Task: estimate the rVV10 result for NbFeS5 [P21/m].
Answer: lowest optical phonon frequency at Γ (imaginary shown as negative) 64.40 cm⁻¹

Q: What does PBEsol+SOC give for SrRhF6 [R-3m]?
A: The total magnetic moment per atom is 0.1 μ_B/atom.

Q: What does DFT-HSE06 give for a neutral scandium-on-manganese antisite in ScMnGe [P31m] (27-atom supercell, referenced to the pure elements) (remark: doubtful: it includes the strain energy of another functional's geometry)?
A: The formation enthalpy is -0.2 eV.

Q: What does DFT (LDA) give for K2MnH6 [Fm-3m]?
A: The ν_VRH is 0.289, the polycrystalline longitudinal elastic wave velocity v_l is 4.193 km/s, the isotropic aggregate V_S is 2.285 km/s and the Debye temperature from elastic wave velocities is 319.7 K.

Task: estimate the DFT-r2SCAN result for a copper dopant on a rhodium site in V7Rh [Im-3m] (site fraction 1/4).
Answer: lattice parameter along the a axis 5.946 Å, average bond length at the dopant site (8 nearest neighbors) 2.589 Å and ΔV/V (per-atom volumes) -0.343 %

Q: What does MS-PBEl give for Ta substituting for Hf in HfNbZn2 [P4/mmm] (1 in 8)?
A: The D(E) averaged from about 0.4 eV below to about 0.4 eV above E_F is 0.592 states/eV per atom.

Q: What does MACE-MPA-0+D3(BJ) (machine-learned potential) give for a nanosheet of ScBiSb2Se6 [Cm] (thickness 1 layer)?
A: The cleavage energy E_cl is 0.4 J m-2.

Q: What does HISS give for LaCuO3 (100) [Pbcm] (8.0 Å thick film)?
A: The ionization potential is 6.4 eV.

Task: estimate the MACE-MPA-0 (machine-learned potential) result for the (0001) surface of VSn2 [P6222] (12.1 Å film).
Answer: surface formation energy 0.6 J m-2

Task: estimate the r2SCAN0 result for Ba2V3O9 [P21] (remark: doubtful).
Answer: calculated largest E_g near the Fermi energy 4.106 eV

Q: What does DFT-HSE06 give for the (110) surface of WTiO4 [Pmc21] (7.2 Å film)?
A: The calculated direct band gap is 1.127 eV.

Task: estimate the optB86b-vdW result for RhPCl2 [P3m1].
Answer: CBM effective mass 0.64 mₑ

Task: estimate the DFT-HSE06 result for Ba4P2O (110) [Cmce] (6.5 Å thick film).
Answer: average distance from each atom to its closest neighbor 2.740 Å, distance between the top and bottom atomic planes of the slab 5.509 Å and minimum nearest-neighbour distance 2.408 Å

Task: estimate the DFT-r2SCAN result for an iron dopant on an iridium site in RuIr3 [Pm-3m] (site fraction 1/24) (remark: doubtful).
Answer: total spin moment per cell 2.877 μ_B

Task: estimate the DFT-HSE06 result for the (010) surface of Ti2Mo3Si4 [P21/c] (13.2 Å film) (remark: doubtful: it includes the strain energy of another functional's geometry).
Answer: surface formation energy 2.3 J m-2

Task: estimate the r2SCAN0 result for a neutral magnesium monovacancy (site 2 of 2) in Mg2Cd3ZnSe6 [Cm] (36-atom supercell) (remark: doubtful).
Answer: total spin moment per cell 2 μ_B